DFT results

When InTe (indium(II) telluride) [Fm-3m] (cell and coordinates from the r²SCAN meta-GGA) is calculated with r2SCAN (remark: without dispersion, so weakly bound layers or chains may lie too far apart), the product of bulk resistivity and electron mean free path, ρ₀λ, for constant mean free path is 12.2 ×10⁻¹⁶ Ω m².